{"formula": "amorphous Hf59La30Si11 oxide", "xc": "r²SCAN with HSE06's shift", "remark": "a learned potential made the glass", "calculated band gap energy by the Tauc method [eV]": 5.654, "refractive index at 633 nm": 1.985}
{"formula": "amorphous La60Ti25Zr10Ta5 oxide", "xc": "r²SCAN+rVV10", "remark": "a learned potential made the glass; this method failed its lab check; its conductivities tend to be low", "Allen–Feldman thermal conductivity κAF at T = 600 K [W/(m·K)]": 0.860}
{"formula": "Co-B-C amorphous alloy (22 at.% B and 10 at.% C, balance Co)", "xc": "r²SCAN", "remark": "a learned potential made the glass", "phonon heat capacity Cv(500 K) in the harmonic approximation [kJ/(kg K)]": 0.528, "phonon heat capacity Cv(600 K) in the harmonic approximation [kJ/(kg K)]": 0.540}
{"formula": "amorphous As31Ge13Se56", "xc": "r²SCAN+rVV10", "remark": "a learned potential made the glass", "average Born effective charge of As [e]": 1.17, "average Born effective charge of Ge [e]": 2.44, "average Born effective charge of Se [e]": -1.22}